Simulation summary

## chalcopyrite MgSiAs2 (space group I-42d)
DFT-PBEsol results
C44: 40.97 GPa
isotropic Poisson ratio (VRH): 0.311
aggregate compressional wave velocity VP: 5.239 km/s
vt (polycrystal): 2.742 km/s
Debye temperature ΘD from the average sound velocity: 319.4 K

## tetragonal Cu2PSe4 (space group I-42m)
SevenNet-l3i5 (machine-learned potential) results
C44: 16.25 GPa
isotropic Poisson ratio (VRH): 0.351
aggregate compressional wave velocity VP: 3.239 km/s
vt (polycrystal): 1.553 km/s
Debye temperature ΘD from the average sound velocity: 181.0 K

## Hf5C4N (space group I4/m)
PET-OMat-S (machine-learned potential) results
C44: 166.8 GPa
isotropic Poisson ratio (VRH): 0.203
aggregate compressional wave velocity VP: 6.133 km/s
vt (polycrystal): 3.746 km/s
Debye temperature ΘD from the average sound velocity: 532.6 K

## tetragonal Ni2Co5Mn3 (space group P4/mmm)
DFT-PBEsol results
remark: not the ground state
C44: 185.2 GPa
largest atomic spin magnetic moment: 1.647 μ_B
isotropic Poisson ratio (VRH): 0.268

## cubic Pd3V (space group Pm-3m)
DFT-PBEsol results
remark: not the ground state
C44: 127.5 GPa
largest atomic spin magnetic moment: 1.314 μ_B
isotropic Poisson ratio (VRH): 0.300

## tetragonal K2RbOCl (space group P4/mbm)
DFT-HSE06 results
C44: 10.83 GPa
isotropic Poisson ratio (VRH): 0.256
aggregate compressional wave velocity VP: 3.801 km/s
vt (polycrystal): 2.178 km/s
Debye temperature ΘD from the average sound velocity: 235.8 K

## trigonal ordered Ga0.5Al0.5BN2 (space group P3m1)
MACE-MPA-0 (machine-learned potential) results
C44: 91.43 GPa
isotropic Poisson ratio (VRH): 0.277
Vickers hardness (empirical model): 19.50 GPa

## tetragonal BiAu3Mg2 (space group P4/mmm)
PET-OMat-S (machine-learned potential) results
C44: 32.32 GPa
isotropic Poisson ratio (VRH): 0.386
aggregate compressional wave velocity VP: 3.003 km/s
vt (polycrystal): 1.295 km/s
Debye temperature ΘD from the average sound velocity: 159.9 K